Simulation summary

## Au4AgIn (C2/m)
DFT (r2SCAN) results
volume: 18.1 Å³/atom

## cubic Y4SbAs3 (Pm-3m, no. 221)
vdW-DF-C09 results
volume: 25.2 Å³/atom

## monoclinic Mo2S2SeTe (Cm, no. 8), (100) biaxial strain, ε = +1%
rVV10 results
volume: 21.3 Å³/atom

## orthorhombic CdPbSe2 (Pmc2_1, no. 26)
DFT-PBEsol results
volume: 31.7 Å³/atom

## Al2GaAs3 (R3)
optB88-vdW results
volume: 23.8 Å³/atom

## tetragonal CdZnMg2Te4 (I-4, no. 82)
DFT (r2SCAN) results
volume: 32.8 Å³/atom

## orthorhombic SiGeCl4 (Pmn2_1, no. 31), (100) biaxial strain, ε = +2%
HSE06+D3 results
volume: 31.6 Å³/atom

## rhombohedral AlGa2Tl2As5 (R3m, no. 160)
DFT-PBEsol results
volume: 25.6 Å³/atom

## orthorhombic CrTaNb (Imma, no. 74)
DFT-PBEsol results
volume: 16.0 Å³/atom

## rhombohedral GaAlMg3Se6 (R3m, no. 160)
rVV10 results
volume: 25.3 Å³/atom

## TaVGe (Fmmm)
hybrid DFT (HSE06) results
volume: 15.5 Å³/atom

## hexagonal phosphorus(V) fluoride (P6_3/mmc, no. 194), at a pressure of 1.5 GPa
vdW-DF2 results
volume: 11.9 Å³/atom

## tetragonal IrTi2B2 (P4/mbm, no. 127)
SevenNet-0 (machine-learned potential) results
remark: doubtful: it relaxed to a cell whose proportions differ from the given one's by over 8%
volume: 11.2 Å³/atom

## HfPtAg2 (I4/mmm)
hybrid DFT (HSE06) results
volume: 17.4 Å³/atom

## monoclinic Bi3Pd2Fe2Zr4Sb (C2, no. 5)
hybrid DFT (HSE06) results
volume: 20.6 Å³/atom

## tetragonal BaSr3S4 (P4/mmm, no. 123)
MACE-MPA-0+D3(BJ) (machine-learned potential) results
volume: 28.5 Å³/atom

## trigonal Al5InAsSb5 (P3m1, no. 156)
HISS results
volume: 28.8 Å³/atom

## monoclinic WSr2O5 (C2/c, no. 15)
hybrid DFT (HSE06) results
volume: 14.7 Å³/atom

## orthorhombic WMoSc4N8 (F222, no. 22)
MS-B86bl results
volume: 13.2 Å³/atom

## NaTbO2 (I41/amd), +0.5% biaxial strain in the (001) plane
DFT (r2SCAN) results
volume: 13.8 Å³/atom

## monoclinic Tl2Li2STe3 (C2, no. 5), (001) biaxial strain, ε = +0.5%
DFT (r2SCAN) results
volume: 31.6 Å³/atom

## trigonal VMgCaI6 (P312, no. 149)
r2SCAN+D3(BJ) results
volume: 35.8 Å³/atom

## tetragonal Sn2ZnCdSb4 (I-4, no. 82)
DFT (LDA) results
volume: 31.6 Å³/atom

## trigonal Al4PSb3 (P3m1, no. 156)
DFT-PBEsol results
volume: 26.8 Å³/atom

## Mo5WCo2 (P-4m2)
HSE12s results
remark: doubtful
volume: 14.9 Å³/atom

## rhombohedral HgCdTe2 (R3m, no. 160)
hybrid DFT (HSE06) results
volume: 35.3 Å³/atom

## stannite SnHgCu2S4, [100] axis strained uniaxially by -2.4%
optPBE-vdW results
volume: 22.3 Å³/atom

## CoNiB2 (Amm2), at 12 GPa
r2SCAN+rVV10 results
volume: 7.4 Å³/atom

## NiZrGe half-Heusler, (001) biaxial strain, ε = +3%
PET-OMat-S (machine-learned potential) results
volume: 17.7 Å³/atom

## tetragonal Ag2PbSe2 (I4/mmm, no. 139)
hybrid DFT (HSE06) results
volume: 23.3 Å³/atom

## KRhS2 (P-3m1)
AM05 results
volume: 19.9 Å³/atom

## SnGeO4 (I41md)
r2SCAN+D3(BJ)-ATM results
volume: 10.7 Å³/atom